Simulation summary

## WF4Cl⁺ formation from gas-phase WF5Cl (e⁻ + WF5Cl → WF4Cl⁺ + F + 2e⁻)
B2GP-PLYP-D3(BJ)//ωB97X-D3(BJ) results
remark: not checked against measurements
thermochemical threshold energy at 0 K: 13.47 eV

## perovskite SrTiO3 with 1 Sr replaced by Ba in a supercell of 4 formula units, (111) film at 0% biaxial strain, space group Pm, pseudocubic axes a ≤ b ≤ c
PBEsol results
remark: not checked against measurements; for one orientation of the dopants; the cell is polar, so this may be a frozen ferroelectric's response; omits the quantum motion that keeps real SrTiO3 non-polar; includes local shifts around the defects
ionic polarization from formal charges: 16.4 μC/cm²

## Al/Ir-terminated (110) face of IrAl with one tantalum atom substituted at a top-layer aluminum site
rev-vdW-DF2 results
remark: this method missed its lab check on pure metals
substitution energy (Ta taken from solid Ta, Al returned to solid Al): 0.81 eV
segregation energy (from the like site 4.4 Å deep, negative if this site is favored): -0.49 eV

## N(CH3)3 adsorbed on W(110)
optB88-vdW//rev-vdW-DF2 results
remark: the same calculation in rev-vdW-DF2 missed its lab check on binding energies
harmonic free energy of adsorption at 10 Pa (200 °C): 0.01 eV
harmonic free energy of adsorption at 10 Pa (300 °C): 0.26 eV
harmonic free energy of adsorption at 10 Pa (400 °C): 0.51 eV

## wurtzite Al0.75Sc0.25N with 4.17% Be on the cation sublattice and 4.17% O on the anion sublattice, fully relaxed, single Al34Sc12Be2N46O2 SQS, single domain
HSE06 results
remark: not checked against measurements
piezoelectric constant e33: 2.32 C/m²
piezoelectric constant e31: -0.67 C/m²
piezoelectric constant e15: -0.24 C/m²
piezoelectric constant e31,f of a clamped film: -1.91 C/m²

## wurtzite CoO(0001) with 5.7 bridging OH per nm² (a model of cobalt's native oxide), bis(ethylcyclopentadienyl)ruthenium adsorbed on a full inhibitor layer of aniline (bound by aniline + OH* → C6H6N* + H2O; 3.6 per nm²), less one molecule per cell,, 1.40 nm² cell
rev-vdW-DF2//r²SCAN+rVV10 results
remark: not checked against measurements; includes a rearrangement of the surface; the reference layer relaxed to a lower form; this method nearly closes the oxide's gap
molecular adsorption energy (negative if bound): -1.00 eV

## perovskite BaZrO3, (001) film at -1% biaxial strain, space group I4/mcm, pseudocubic axes a ≤ b
PBEsol on r²SCAN+rVV10 geometries results
remark: not checked against measurements
mean Born effective charge of Ba along a: 2.72 e
mean Born effective charge of Ba along b: 2.72 e
mean Born effective charge of Ba along c: 2.79 e
mean Born effective charge of Zr along a: 6.15 e
mean Born effective charge of Zr along b: 6.15 e
mean Born effective charge of Zr along c: 6.01 e

## the aqueous conversion of [Pb(C3H4N2)(H2O)3]²⁺ (distorted seesaw, singlet, ligand bound by 1 ring N, protonated at ring N) to [Pb(C3H4N2)(H2O)5]²⁺ (pentagonal pyramidal, singlet, ligand bound by 1 ring N, protonated at ring N), balanced by liquid water; ligand, in any protonation state: imidazole
r²SCAN-D4/SMD//B3LYP-D4 with no outer waters results
remark: not checked against measurements
standard Gibbs energy change at 25 °C: 10.2 kJ/mol

## a free-standing (111) film of 5 cation layers cut from polar orthorhombic (Pca21) Hf0.5Zr0.5O2, polar axis c, Hf and Zr in alternate planes, in-plane lattice relaxed, with areas as cut, bare
r²SCAN on r²SCAN+rVV10 geometries results
remark: not checked against measurements
energy of the crystal that it was cut from relative to the bulk monoclinic (P21/c) phase: 54.6 meV per cation
vacuum level at the polarization's positive face minus that at its negative face: -2.10 eV

## bare Mo(110), Cl atom (in ClMo; bonded to Mo) of reacted MoCl5 (split into ClMo (on Mo) and 4 × Cl (on Mo)), coverage 0.89 per nm²
PBEsol ΔSCF on r²SCAN+rVV10 geometries results
remark: not checked against measurements; other products may be lower; a charge-transfer final state, so the main line may lie higher
core-level Cl 2p3/2 binding-energy shift (relative to Cl bonded to H in gaseous HCl, after adding the adsorbate-free surface's work function): -4.67 eV

## α-cristobalite SiO2(101) with a single-silanol density of 4.9 × 10^14 cm⁻², etch step (*CH2)2(*O)SiF + H2O(g) → (*CH2)(*O)SiF(OH) + *CH3 (H2O breaking the Si-C back bond; CH2 in place of two of the site's O neighbours), 1.63 nm^2 surface supercell
transition-state theory on RPBE//r²SCAN+rVV10 results
remark: r2SCAN+rVV10 missed its lab check on barriers
log10 of the rate of crossing the barrier in s⁻¹ (from the gas at 1 Torr, per free site, 25 °C): -35.8
log10 of the rate of crossing the barrier in s⁻¹ (from the gas at 1 Torr, per free site, 250 °C): -19.7
log10 of the rate of crossing the barrier in s⁻¹ (from the gas at 1 Torr, per free site, 600 °C): -11.1
log10 of the rate constant of crossing the barrier in s⁻¹ (from the adsorbed state, 25 °C): -28.8
log10 of the rate constant of crossing the barrier in s⁻¹ (from the adsorbed state, 250 °C): -11.3

## amorphous InGaZnO4 of low density (5.24 g/cm³), Ga atom (bonded to 4 O; 3.24 Å from the defect) at interstitial H (charge -1; as a hydroxyl; nearest metals In at 2.6 Å, Zn at 2.6 Å, Ga at 3.0 Å, Ga at 3.0 Å and Ga at 3.1 Å)
HSE06 on r²SCAN geometries results
remark: such values missed their lab check; a learned potential made the glass; metals trap two of the electrons, and in HSE06 such forms are almost never as stable as charge +1
quadrupole coupling C_Q of ⁷¹Ga: -22.3 MHz